a mean-field microkinetic model on rev-vdW-DF2 (worse than guessing on published processes) predicts that thermal ALD of Mo5Si3 on Si-terminated Mo5Si3(110) from MoO2Cl2, then SiH3N(CH3)2 (doses: 10 Pa for 2 s then 100 Pa for 10 s, with 5 s purges) (remark: this model missed its lab check; some by-products' volatility is assumed; saturation is unsure, as dense layers rebuild the surface; no growth of Mo5Si3, with solid C favoured; that may be false, as this functional puts deposition too far uphill) has a net Mo GPC at 200 °C of 0.00 atoms/nm² and a net Si GPC at 200 °C of 0.00 atoms/nm².